At the GGA-PBE level, a neutral sulfur-on-selenium antisite in a sheet of PbSnSSe (36-atom cell) (remark: doubtful) shows an electron affinity of 3.28 eV.